formula & case & method & remark & result \\
\hline
reaction Me-amd* → CH3NC(CH3)NCH2* + H* on Ru/Si-terminated CsCl-type RuSi(110) & Me-amd: N,N'-dimethylacetamidinate & optB88-vdW//rev-vdW-DF2 & not checked against measurements & reaction energy (each species adsorbed separately) 0.35 eV \\
clean Ru(0001) & reaction RuCp2 → C10H9Ru* + H* (by C-H scission; RuCp2 = bis(cyclopentadienyl)ruthenium) at a full inhibitor layer of bis(dimethylamino)dimethylsilane (bound by SiMe2(NMe2)2 → SiC6H17N2* + ½ H2; 1.9 per nm²), less one molecule per cell,, 1.57 nm² cell & r2SCAN+rVV10 & not checked against measurements & reaction energy (from the separated reactants to the adsorbed products) -1.80 eV \\
OH-terminated amorphous SiO₂ (4.1 OH nm⁻²) & reaction [C4H10O3P]* + Mo(CO)6 → [C4H10O3P]Mo(CO)5* + CO at a full inhibitor layer of butylphosphonic acid (bound by BuPO3H2 + OH* → PC4H10O3* + H2O; 3.4 per nm²), 1.45 nm² cell & HSE06-D3(BJ)//r2SCAN+rVV10 & not checked against measurements; one patch of a glass that a learned potential made; the separated products may be too high; the slab has a lower form & reaction energy (from the separated reactants to the separated products) 0.53 eV \\
the reaction (EtCp)* → cyclo[C(CH2CH2)CHCHCHCH]* + H* on Mo(110) & - & r2SCAN+rVV10//rev-vdW-DF2 & not checked against measurements & reaction energy (each species adsorbed separately) -0.67 eV \\
the reaction tmeda* → CH3N(CH2)CH2CH2N(CH3)CH3* + H* on Si-terminated CoSi2(111) & tmeda: tetramethylethylenediamine & optB88-vdW//rev-vdW-DF2 & not checked against measurements & reaction energy (each species adsorbed separately) 0.38 eV \\
CCHCH₂CCCHCHC* dissociation into CCH₂CHC* and CCHCHC* on Rh(211) & - & RPBE//rev-vdW-DF2 & not checked against measurements & reaction energy (each species adsorbed separately) -0.09 eV \\
hydroxylated monoclinic ZrO₂(1̄11) facet bearing 4.5 bridging OH groups per square nanometer & reaction O-H* + HfCp2Cl2 → O-Hf(C5H5)2Cl* + HCl (HfCp2Cl2 = dichlorobis(cyclopentadienyl)hafnium), 1.33 nm² cell & HSE06-D3(BJ)//r2SCAN+rVV10 & not checked against measurements & reaction energy (from the separated reactants to the separated products) -0.97 eV \\
CH₂CH(CH₂)O(a) → CH₂CHCH₂(a) + O(a) on the Ir(211) facet & - & optB88-vdW//rev-vdW-DF2 & not checked against measurements & reaction energy (each species adsorbed separately) -1.43 eV \\
amorphous Al2O3 with 7.2 OH per nm² & reaction O-H* + MoO2Cl2 → O-MoO2Cl* + HCl at a full inhibitor layer of CF3C2H4SH (bound by CF3C2H4SH + OH* → C3H4SF3* + H2O; 2.7 per nm²), less one molecule per cell,, 1.11 nm² cell & HSE06-D3(BJ)//r2SCAN+rVV10 & not checked against measurements; one patch of a glass that a learned potential made; the slab has a lower form & reaction energy (from the separated reactants to the adsorbed products) -0.99 eV; reaction energy (from the separated reactants to the separated products) -0.67 eV \\
clean W(110) & reaction Ru(tmm)(CO)3 → Ru(tmm)(CO)2* + CO* (Ru(tmm)(CO)3 = tricarbonyl(trimethylenemethane)ruthenium), 1.13 nm² cell & rev-vdW-DF2//r2SCAN+rVV10 & not checked against measurements & reaction energy (from the separated reactants to the adsorbed products, with the surface annealed) -5.49 eV \\
bare amorphous HfO2 & reaction MoOCl4 → MoOCl3* + Cl*, 1.19 nm² cell & HSE06-D3(BJ)//r2SCAN+rVV10 & not checked against measurements; one patch of a glass that a learned potential made; other bonds change too & reaction energy (from the separated reactants to the adsorbed products) -3.69 eV \\
H-passivated Si(001)-(2×1) with +3.0% biaxial in-plane strain & reaction H* + H* → H2(g) (recombinative desorption) at neighbouring atoms of two dimers in one row (Si-H and Si-H), 2.51 nm² cell & RPBE//r2SCAN+rVV10 & not checked against measurements & reaction energy (to the separated products) 2.05 eV; reaction energy (to the adsorbed products, before desorption) 2.09 eV; desorption energy of the gaseous product -0.04 eV \\
reaction cyclo[CH(SiCl)CHCHCHCH]* → (Cp)* + SiCl* on Si/Ti-terminated C54-TiSi2(131) (axes a < b < c) & - & r2SCAN+rVV10//rev-vdW-DF2 & not checked against measurements & reaction energy (each species adsorbed separately) -1.09 eV \\